{"formula": "single Ru atom adsorbed on the Ir(111) surface at 1/4 ML S coverage", "xc": "RPBE", "remark": "not checked against measurements; functionals disagree on its spin; the added element's arrangement is assumed", "hopping diffusion barrier in the easiest direction [eV]": 0.413}
{"formula": "single Cu adatom on 2 ML pseudomorphic Rh/Cu(111)", "xc": "r2SCAN+rVV10", "remark": "not checked against measurements; a lower route may have been missed; the adatom is partly embedded, or the surface buckles under it; probably depends on the cell's size; the slab's magnetism may be an artefact; the added element's arrangement is assumed", "hopping diffusion barrier in the easiest direction [eV]": 0.272}
{"formula": "single Mo adatom on the Co_0.75Si_0.25 top layer of Co(0001)", "xc": "r2SCAN+rVV10", "remark": "not checked against measurements; the added element's arrangement is assumed", "hopping diffusion barrier in the easiest direction [eV]": 0.151}
{"formula": "lone Co adatom on TiN(111) with O filling all the sites that the next N layer would occupy", "xc": "rev-vdW-DF2", "remark": "the same calculation in r2SCAN+rVV10 missed its lab check on barriers; an idealized termination", "hopping diffusion barrier in the easiest direction [eV]": 0.442}
{"formula": "single Cu adatom on one pseudomorphic layer of Ti grown on Ta(110)", "xc": "RPBE", "remark": "not checked against measurements; the added element's arrangement is assumed", "hopping diffusion barrier in the easiest direction [eV]": 0.219}
{"formula": "a single Mo adatom on one layer of pseudomorphic Co on Ru(0001)", "xc": "PBEsol", "remark": "not checked against measurements; the adatom is metastable, as it's lower once it enters or rearranges the surface; it may sink or react before it hops; it's partly embedded in the top layer; the added element's arrangement is assumed", "hopping diffusion barrier in the easiest direction [eV]": 0.706, "barrier for exchange with a surface atom [eV]": 0.697}
{"formula": "single Mo adatom on the W_0.75Sb_0.25 top layer of W(110)", "xc": "PBEsol", "remark": "not checked against measurements; the adatom is metastable, as it's lower once it enters or rearranges the surface; it may sink or react before it hops; the added element's arrangement is assumed", "hopping diffusion barrier in the easiest direction [eV]": 1.080, "barrier for exchange with a surface atom [eV]": 0.600}
{"formula": "Mn/β-Mo2N(001) (single adatom, clean surface)", "xc": "rev-vdW-DF2", "remark": "the same calculation in r2SCAN+rVV10 missed its lab check on barriers", "hopping diffusion barrier in the easiest direction [eV]": 0.580}
{"formula": "single Co adatom on bare CoSi2(111), ending in a Si-Co-Si trilayer", "xc": "RPBE", "remark": "the same calculation in r2SCAN+rVV10 missed its lab check on barriers", "hopping diffusion barrier in the easiest direction [eV]": 1.727}
{"formula": "single Pt adatom on 2 ML pseudomorphic Ru/Pt(111)", "xc": "r2SCAN+rVV10", "remark": "not checked against measurements; the added element's arrangement is assumed", "hopping diffusion barrier in the easiest direction [eV]": 0.486}
{"formula": "a single Co adatom on one layer of pseudomorphic Ag on Mo(110)", "xc": "PBEsol", "remark": "not checked against measurements; the clean slab's structure differs between functionals; the added element's arrangement is assumed", "hopping diffusion barrier in the easiest direction [eV]": 0.341, "barrier for exchange with a surface atom [eV]": 0.881}
{"formula": "Mo adatom on single-layer 1T-HfS2", "xc": "rev-vdW-DF2", "remark": "the same calculation in r2SCAN+rVV10 missed its lab check on barriers; assumes that the spin changes freely along the path", "hopping diffusion barrier in the easiest direction [eV]": 1.471}
{"formula": "single Rh adatom on Rh(111) with 25% of the surface-layer atoms replaced by Si", "xc": "r2SCAN+rVV10", "remark": "not checked against measurements; the slab's magnetism may be an artefact; the added element's arrangement is assumed", "hopping diffusion barrier in the easiest direction [eV]": 1.067}
{"formula": "titanium adatom on graphene", "xc": "r2SCAN+rVV10", "remark": "this method missed its lab check on barriers", "hopping diffusion barrier in the easiest direction [eV]": 0.328}
{"formula": "lone Ag ad-atom on Pd(100)", "xc": "PBEsol", "remark": "the same calculation in r2SCAN+rVV10 missed its lab check on barriers", "hopping diffusion barrier in the easiest direction [eV]": 0.562}
{"formula": "one Cu atom adsorbed on the Ta-terminated side of a clean θ-TaN(0001) slab", "xc": "r2SCAN+rVV10", "remark": "this method missed its lab check on barriers; the slab's magnetism may be an artefact", "hopping diffusion barrier in the easiest direction [eV]": 0.181}
{"formula": "homoepitaxial Ag adatom on Ag(111) under 3% biaxial compressive strain", "xc": "RPBE", "remark": "not checked against measurements", "hopping diffusion barrier in the easiest direction [eV]": 0.039}
{"formula": "one Au adatom on H/Si(100)-(2×1) with H–Si–Si–H dimers", "xc": "rev-vdW-DF2", "remark": "the same calculation in r2SCAN+rVV10 missed its lab check on barriers", "hopping diffusion barrier in the easiest direction [eV]": 0.850}
{"formula": "isolated Cu adatom on the bare InP(110) surface", "xc": "HSE06//r2SCAN+rVV10", "remark": "the same calculation in r2SCAN+rVV10 missed its lab check on barriers", "hopping diffusion barrier in the easiest direction [eV]": 0.452, "hopping diffusion barrier in the second easiest direction [eV]": 0.698}
{"formula": "single Al adatom on Al(111) with 25% of the surface-layer atoms replaced by In", "xc": "r2SCAN+rVV10", "remark": "not checked against measurements; the added element's arrangement is assumed", "hopping diffusion barrier in the easiest direction [eV]": 0.475, "barrier for exchange with a surface atom [eV]": 0.519}
{"formula": "isolated Mo adatom on Ti(0001) under 1.5% biaxial tensile strain", "xc": "r2SCAN+rVV10", "remark": "not checked against measurements; functionals disagree on its spin", "hopping diffusion barrier in the easiest direction [eV]": 0.075}
{"formula": "Pt/β-Si3N4(0001) (single adatom, clean surface)", "xc": "HSE06//r2SCAN+rVV10", "remark": "the same calculation in r2SCAN+rVV10 missed its lab check on barriers; the surface is metastable, as it has a lower form", "hopping diffusion barrier in the easiest direction [eV]": 2.031}